Calculated properties

Au<sub>6</sub>CdAg (Cmmm) by PET-MAD-S 1.6 (machine-learned potential) -> average volume per atom 18.0 A^3/atom
PdSn (P6<sub>3</sub>/mmc) by SCAN -> calculated bandgap energy 0.00 eV; vs experiment: PdSn (B31, Pnma): band gap 0 eV (a metal, no gap)